tetragonal SrNiN (P42/mmc)
functional: DFT (r2SCAN)
calculated density: 5.36 g cm⁻³
cohesive energy: 4.38 eV atom⁻¹

rhombohedral calcium orthoborate (R-3c)
functional: DFT (r2SCAN)
calculated density: 3.13 g cm⁻³
formation energy ΔEcp relative to the most competing phases: -52 meV per atom
cohesive energy: 6.39 eV atom⁻¹
measured: density 3.1 g/cm³

Ag2InGaTe4 (I-4)
functional: DFT (r2SCAN)
calculated density: 5.84 g cm⁻³
formation energy ΔEcp relative to the most competing phases: 2 meV per atom
cohesive energy: 2.86 eV atom⁻¹

Zn2CoSiO5 (C2/m)
functional: r2SCAN+U
calculated density: 4.72 g cm⁻³

triclinic ZrSn4O10 (P-1)
functional: DFT (r2SCAN)
calculated density: 6.55 g cm⁻³
formation energy ΔEcp relative to the most competing phases: 28 meV per atom
cohesive energy: 5.36 eV atom⁻¹

monoclinic Y2FeCrO6 (P21/c)
functional: DFT (r2SCAN)
calculated density: 5.73 g cm⁻³
formation energy ΔEcp relative to the most competing phases: 6 meV per atom
cohesive energy: 6.35 eV atom⁻¹

orthorhombic La2ThS5 (Pnma)
functional: DFT (r2SCAN)
calculated density: 5.70 g cm⁻³
formation energy ΔEcp relative to the most competing phases: -40 meV per atom
cohesive energy: 6.05 eV atom⁻¹

cubic Cs2HgAlBr6 (Fm-3m)
functional: r2SCAN+rVV10
calculated density: 4.94 g cm⁻³
formation energy ΔEcp relative to the most competing phases: 99 meV per atom
cohesive energy: 2.87 eV atom⁻¹
DOS at the Fermi level: 0.17 per eV per atom

trigonal InSnO3 (P-31m)
functional: DFT (r2SCAN)
calculated density: 5.47 g cm⁻³
formation energy ΔEcp relative to the most competing phases: 77 meV per atom
cohesive energy: 4.53 eV atom⁻¹

triclinic CsGeTaS5 (P-1)
functional: r2SCAN+rVV10
calculated density: 4.38 g cm⁻³
formation energy ΔEcp relative to the most competing phases: -21 meV per atom
cohesive energy: 4.60 eV atom⁻¹
measured: density 4.363 g/cm³ (triclinic, calculated from X-ray cell)

tetragonal Al2GeSe (I-42d)
functional: DFT (r2SCAN)
calculated density: 3.61 g cm⁻³
formation energy ΔEcp relative to the most competing phases: 13 meV per atom
cohesive energy: 3.84 eV atom⁻¹

Ba2Bi3 (Immm)
functional: DFT-PBEsol
calculated density: 7.98 g cm⁻³
formation energy ΔEcp relative to the most competing phases: -14 meV per atom
DOS at the Fermi level: 0.46 per eV per atom